First-principles data

## CH2Br2 (C2/c)
G0W0+BSE results
Eb^exc of the direct-exciton ground state: 1.700 eV
photon energy of the first optically allowed exciton resonance: 6.114 eV
index of refraction n at a wavelength of 589 nm accounting for electron-hole attraction: 1.762

## MgCd2F6 (P-31m), on the lattice of MgZn2F6
HSE06+BSE results
Eb^exc of the direct-exciton ground state: 1.524 eV
photon energy of the first optically allowed exciton resonance: 5.729 eV
index of refraction n at a wavelength of 589 nm accounting for electron-hole attraction: 1.558

## LuYO4 (Cm, No. 8)
HSE06+BSE results
remark: doubtful
Eb^exc of the direct-exciton ground state: 2.050 eV
photon energy of the first optically allowed exciton resonance: 3.862 eV
index of refraction n at a wavelength of 589 nm accounting for electron-hole attraction: 2.006

## C8H10N2O6 (P1)
HSE06+BSE results
Eb^exc of the direct-exciton ground state: 2.429 eV

## ramsdellite titania, +2% biaxial strain in the (100) plane
G0W0+BSE results
Eb^exc of the direct-exciton ground state: 0.546 eV
photon energy of the first optically allowed exciton resonance: 3.553 eV
index of refraction n at a wavelength of 589 nm accounting for electron-hole attraction: 2.498
observed: unstrained TiO2 (phase not stated): refractive index = 2.71 (average index); unstrained TiO2 (rutile, P42/mnm): exciton binding energy = 6 meV

## neon (Im-3m, No. 229)
HSE06+BSE results
Eb^exc of the direct-exciton ground state: 3.937 eV
photon energy of the first optically allowed exciton resonance: 10.75 eV
index of refraction n at a wavelength of 589 nm accounting for electron-hole attraction: 1.164
observed: Ne (solid): exciton binding energy = 4.22 eV (n=1 bulk exciton, J=3/2, gap minus n=1 energy)

## SOBr2 (P21/c, No. 14), at 1 GPa
HSE06+BSE results
Eb^exc of the direct-exciton ground state: 1.223 eV
photon energy of the first optically allowed exciton resonance: 2.405 eV

## K2CaBr4 (I4/mmm), on the lattice of Rb2CaBr4
G0W0+BSE results
Eb^exc of the direct-exciton ground state: 0.924 eV
photon energy of the first optically allowed exciton resonance: 5.713 eV
index of refraction n at a wavelength of 589 nm accounting for electron-hole attraction: 1.692